Relaxed structures from a DFT study of these cases:
- H2 adsorbed on hydroxylated monoclinic ZrO2(-111), with 4.5 bridging OH per nm², carrying the product of Ru(dmbd)(CO)3 → Ru(dmbd)(CO)2* + CO
- the reaction Ru(dmbd)(CO)2* + H2 → Ru(dmbd)(CO)2(H2) (which leaves the surface) on hydroxylated monoclinic ZrO2(-111), with 4.5 bridging OH per nm², carrying the product of Ru(dmbd)(CO)3 → Ru(dmbd)(CO)2* + CO
- the reaction Ru(dmbd)(CO)2* + H2 → RuH(CO)2(dmbd·H)* on hydroxylated monoclinic ZrO2(-111), with 4.5 bridging OH per nm², carrying the product of Ru(dmbd)(CO)3 → Ru(dmbd)(CO)2* + CO
- the reaction Ru(dmbd)(CO)2* + H2 → Ru(dmbd)(CO)(H2)* + CO on hydroxylated monoclinic ZrO2(-111), with 4.5 bridging OH per nm², carrying the product of Ru(dmbd)(CO)3 → Ru(dmbd)(CO)2* + CO

They can include metastable forms and reference structures, such as a clean host or a free molecule. Learned potentials proposed many of the starting structures, and made any amorphous part.

A slab (C8H22O80RuZr36), relaxed in r2SCAN+rVV10 with the first 45 atoms held:
147
Lattice="11.9703 0 0 -4.9808 11.1149 0 0 0 30" pbc="T T F"
H 0.136 2.003 6.001
H 6.455 5.707 6.001
H 0.808 9.414 6
H 7.439 2.71 6.131
H 1.79 6.416 6.131
H -3.862 10.115 6.135
O -0.314 2.757 6.399
O 6.005 6.461 6.4
O 0.357 10.167 6.4
O 7.946 3.331 6.665
O 2.297 7.037 6.664
O -3.355 10.739 6.665
O 10.665 0.424 7.316
O 5.014 4.129 7.315
O -0.636 7.834 7.316
O 4.15 0.677 7.63
O 8.146 0.699 7.563
Zr 9.684 2.355 7.648
O -1.501 4.382 7.631
O 2.496 4.404 7.561
Zr 4.033 6.059 7.648
O -3.154 8.109 7.562
O 4.819 8.087 7.63
Zr -1.617 9.764 7.648
Zr 3.741 2.632 8.046
Zr -1.91 6.337 8.046
Zr 4.411 10.042 8.046
Zr 6.226 0.108 8.101
Zr 0.575 3.813 8.1
Zr 6.894 7.518 8.101
O 1.75 2.014 8.175
O 8.07 5.719 8.178
O 2.42 9.424 8.178
Zr 0.501 0.4 8.405
Zr 6.821 4.106 8.405
Zr 1.17 7.811 8.405
O 5.89 2.14 8.743
O 0.24 5.845 8.743
O 6.559 9.55 8.743
O -0.659 2.231 9.026
O 5.661 5.936 9.027
O 0.01 9.641 9.027
O 8.57 3.07 9.241
O 2.919 6.775 9.241
O -2.731 10.48 9.24
O 3.799 3.014 9.989
O -1.851 6.718 9.995
O 4.466 10.425 9.985
O 6.685 0.195 10.319
O 1.035 3.905 10.321
O 7.358 7.603 10.318
O 0.24 0.314 10.545
O 6.563 4.022 10.545
O 0.912 7.727 10.548
Zr 5.563 2.031 10.844
Zr 6.232 9.436 10.839
Zr -0.094 5.743 10.861
O 4.246 0.465 11.006
O -1.404 4.171 11.013
O 4.914 7.871 11.005
Zr -0.28 2.342 11.169
Zr 6.04 6.047 11.168
Zr 0.383 9.754 11.178
Zr 8.622 3.559 11.259
Zr 2.97 7.254 11.256
Zr -2.683 10.97 11.255
O 9.744 1.725 11.42
O 4.094 5.428 11.418
O -1.559 9.141 11.419
Zr 8.426 0.161 11.579
Zr 2.774 3.863 11.588
Zr -2.86 7.565 11.598
O 1.779 1.878 11.875
O 8.1 5.583 11.885
O 2.448 9.282 11.885
O 7.305 1.996 12.109
O 1.652 5.701 12.117
O -3.998 9.398 12.102
O 4.544 2.872 12.445
O 5.192 10.275 12.43
O -1.093 6.604 12.475
O -0.219 2.839 13.191
O 6.096 6.554 13.192
O 0.446 10.248 13.206
O 9.007 3.663 13.386
O 3.329 7.354 13.393
O -2.307 11.084 13.382
O 8.097 0.052 13.692
O 2.448 3.743 13.692
O -3.204 7.46 13.705
Zr 1.526 1.777 14.018
Zr 7.851 5.488 14.019
Zr 2.208 9.176 14.002
O 0.242 0.181 14.162
O 6.597 3.886 14.237
Zr 7.792 2.102 14.314
Zr 2.113 5.78 14.332
Zr -3.577 9.494 14.297
Zr 4.614 3.253 14.382
O 0.943 7.613 14.351
Zr 5.26 10.674 14.363
Zr -1.054 6.971 14.451
O 9.843 1.519 14.789
Zr -1.335 3.552 14.78
O 0.19 5.178 14.826
O 4.203 5.209 14.767
Zr 4.969 7.234 14.783
O -1.474 8.968 14.775
Zr -0.741 10.934 14.796
O 5.885 1.507 14.915
O 6.501 8.911 14.868
O 3.334 1.75 15.114
O -2.333 5.454 15.103
O 3.997 9.151 15.094
O 0.392 2.536 15.758
O 6.711 6.268 15.76
O 1.19 10.176 15.753
H 1.514 11.099 15.755
O 8.668 3.156 16.026
O 3.003 6.787 16.033
O -2.779 10.554 15.978
H 0.907 3.099 16.345
H 7.222 6.882 16.299
H 1.752 0.159 16.435
H 8.231 3.922 16.414
H 2.512 7.49 16.478
O -0.769 7.194 16.991
H 3.705 11.114 16.963
C -0.236 8.175 17.34
H 3.358 8.894 17.478
H 7.904 1.35 17.791
Ru 0.603 9.748 17.849
C 8.387 0.386 17.94
C -0.927 10.827 18.088
C 2.662 9.094 18.286
O 3.207 0.366 18.522
H 9.31 0.565 18.5
C 2.555 10.487 18.639
H 2.646 8.336 19.061
H 6.538 1.872 19.288
C 1.537 10.834 19.555
C 6.262 1.118 20.024
C 0.698 9.723 19.977
H 5.212 1.253 20.281
H 1.169 8.812 20.333
H -0.185 9.993 20.549
H 6.846 1.31 20.93
